Computed values

A Cl atom (in AlCl; bonded to Al) of the adsorbed product of the step O-H* + O-AlMeCl* → (O)2AlCl* + CH4 (earlier: AlMe2Cl monomer binds at O-H and loses Me as CH4) on hydroxylated hexagonal La₂O₃(0001) (10.0 OH/nm²) (areal coverage of 0.83 per square nanometer) was studied in PBEsol ΔSCF on r²SCAN+rVV10 geometries (remark: its lab check passed, but had no case like this; one of several forms of this termination; the surface is metastable, as it has a lower form; the product may have lower forms; a little less sure, as it converged slowly), where its Cl 2p3/2 core ionization energy (relative to the vacuum level of the surface with no adsorbate, calibrated using one experimental peak) equals 202.58 eV.

Within HSE06 ΔSCF on r²SCAN+rVV10 geometries, a Cl atom (bonded to Ti, and to Ga of the surface; one of 2 alike) of intact adsorbed TiCl4 on clean (110)-oriented GaAs surface (areal coverage of 0.74 per square nanometer) (remark: its lab check passed, but had no case like this) is found to have a Cl 2p3/2 core ionization energy (relative to the vacuum level of the surface with no adsorbate, calibrated using one experimental peak) of 203.76 eV.

An added Cl atom (bonded to 1 Si at 2.12 Å and 1 In at 2.55 Å with an angle of 107°; 0.4 Å into the amorphous SiO2 from the interface) at an O vacancy with added Cl (charge +1; 0.4 Å into the amorphous SiO2 from the interface) in a stack of simulation model 2 of a non-crystalline SiO₂ layer over non-crystalline InGaZnO₄ was studied in r²SCAN ΔSCF on HSE06 geometries (remark: atoms' shifts narrowly missed their lab check; one small model of the interface; includes a wider rearrangement of the stack), where its Cl 2p3/2 core-electron binding energy (CEBE) relative to Ev of amorphous InGaZnO₄, after one-point calibration to experiment equals 199.14 eV.

Within r²SCAN ΔSCF on r²SCAN+rVV10 geometries, a Cl atom (in Cl2Mo; bonded to Mo; Cl-Mo 2.27 Å) of the adsorbed product of the step O-H* + (O)2MoCl3* → (O)3MoCl2* + HCl (earlier: MoCl5 binds at O-H and loses Cl as HCl, then the grafted group loses Cl as HCl to another O-H) on amorphous SiO2 with 4.1 OH per nm² (coverage 0.69 per nm²) (remark: its lab check passed, but had no case like this; one small patch, and a learned potential made the glass; the surface is metastable, as it has a lower form; the product may have lower forms) is found to have a Cl 2p3/2 core ionization energy (relative to the vacuum level of the surface with no adsorbate, calibrated using one experimental peak) of 204.78 eV.